Ge2SSe in No. 122 / PET-OMat-S (machine-learned potential) (remark: doubtful: it relaxed to a cell whose proportions differ from the given one's by over 8%) / formation energy: 0.01 eV/atom
Zr2ZnC in No. 194 / hybrid DFT (HSE06) (remark: doubtful: it includes the strain energy of another functional's geometry) / formation energy: -0.61 eV/atom
AgCuAl2O4 in No. 187, biaxial ε_∥ = -2.4%, (0001) plane / DFT-PBEsol (remark: without LO-TO splitting) / highest zone-center phonon frequency: 839 cm-1
Au3SF2 in No. 71, +2.4% [100] uniaxial strain, lateral dimensions fixed / vdW-DF2 / calculated band gap: 0.00 eV
MgHg2TeSSe in No. 4 / PET-MAD-S 1.6 (machine-learned potential) / volume: 29.2 Å³/atom
In3Al2N2As3 in No. 160 / TPSS / density of states within about 0.2 eV of the Fermi level: 0.072 states/eV per atom
NiTe in No. 166, -1% strain applied along the [1-100] axis / rVV10 / density of states within about 0.2 eV of the Fermi level: 0.744 states/eV per atom / mean Fermi velocity: 4.629 10⁵ m/s / energy relative to the unstrained cell: 0.457 meV/atom / uniaxial stress, positive in tension: -0.679 GPa
Ba3CaTe4 in Cmmm, +2% biaxial strain in the (001) plane, other dimensions held / DFT (r2SCAN) / energy relative to the unstrained cell: 7.501 meV/atom / mean in-plane stress, positive in tension: 1.395 GPa
YZn2Ga2 in No. 139 / MACE-MPA-0 (machine-learned potential) / lowest optical phonon at the zone centre (negative if imaginary): 63.94 cm⁻¹
GeNb3C3Sn in No. 38 / PET-MAD-S 1.6 (machine-learned potential) / lowest optical phonon at the zone centre (negative if imaginary): 55.49 cm⁻¹
TiSi in No. 123, same cell size and shape as TiAl / GAM (remark: doubtful) / density of states within about 0.2 eV of the Fermi level: 0.614 states/eV per atom
VRh in P2/m, -1% biaxial strain in the (001) plane / DFT (r2SCAN) / lattice constant a: 4.439 Å / lattice constant b: 2.726 Å / lattice constant c: 6.588 Å / density: 9.656 g/cm³ / mean distance to the nearest neighbour: 2.533 Å / shortest distance from V to its first shell of neighbours: 2.484 Å
BaSr3Mg2SbAs3 in No. 8 / DFT-PBEsol / mean electron effective mass: 0.16 m_e
C2H3HgClN in P21/m / rVV10 / formation energy: -0.01 eV/atom
HfCuRhIn in No. 216 / SG4 / volume: 16.2 Å³/atom
β-Co2As2O7 in No. 12, pressure: 15 GPa / DFT-PBEsol / net magnetic moment: 0.55 μB/atom
FeIr5 in No. 65, +1.2% strain applied along the [100] axis / v2-sregTM / net magnetic moment: 0.00 μB/atom
AuAlS2 in No. 122 / DFT (LDA) (remark: without LO-TO splitting) / highest zone-center phonon frequency: 458 cm-1
Zr2Ni2GaSb in No. 122 / DFT-PBEsol (remark: doubtful) / mean electron effective mass: 0.60 m_e
Mg2Ge2PBi2As in No. 5 / MS2 (remark: doubtful: it includes the strain energy of another functional's geometry) / energy of mixing from Mg2Ge2PAs3 and Mg2Ge2PBi3 in the C2 structure: 34.92 meV/atom
CdZn4S4Se in No. 44 / hybrid DFT (HSE06) / calculated smallest direct gap: 2.661 eV
Hf3ZrN2 in No. 38 / DFT-PBEsol / formation energy: -1.35 eV/atom
SiGe in P-6m2 / rSCAN / calculated smallest direct gap: 0.793 eV
orthorhombic ZnSiN2 in No. 33, biaxial ε_∥ = +1%, (001) plane / DFT (r2SCAN) (remark: without LO-TO splitting) / highest zone-center phonon frequency: 937 cm-1
InGaS2 in No. 11, biaxially strained by +2.4% in the (010) plane, cell otherwise fixed / hybrid DFT (HSE06) / calculated smallest direct gap: 2.024 eV / energy relative to the unstrained cell: 3.000 meV/atom / mean in-plane stress, positive in tension: 0.621 GPa
MgPb2Fe2S5 in R3m / DFT-PBEsol / lowest optical phonon at the zone centre (negative if imaginary): 38.82 cm⁻¹
SrTiO3 in No. 167 / DFT (LDA) / calculated smallest direct gap: 1.850 eV; vs observed: SrTiO3 (Pm-3m): smallest direct gap 3.74 eV (photoelectrolysis quantum efficiency)
Ga5P2AsBi2 in C2 / DFT (r2SCAN) / mean distance from the Ga site to its first shell of neighbours: 2.515 Å
Mg4S2SeTe in No. 8 / hybrid DFT (HSE06) / formation energy: -1.36 eV/atom
SnGe5 in No. 156, pressure: 3 GPa / MS-B86bl / density of states within about 0.2 eV of the Fermi level: 0.036 states/eV per atom
InAl3P3Sb in No. 25, biaxial ε_∥ = +1.5%, (001) plane / DFT-PBEsol / energy relative to the unstrained cell: 3.159 meV/atom / mean in-plane stress, positive in tension: 1.472 GPa
Sc3NbO in Pm-3m / hybrid DFT (HSE06) / volume: 17.4 Å³/atom